Computed values

- SnGeO₂ (No. 99), under biaxial strain of -3% in the (001) plane: rVV10 (remark: without LO-TO splitting) top zone-centre optical mode 495 cm^-1
- Ag₃SO₄F (No. 215), 16 GPa: PET-MAD-S 1.6 (machine-learned potential) (remark: without LO-TO splitting) top zone-centre optical mode 1113 cm^-1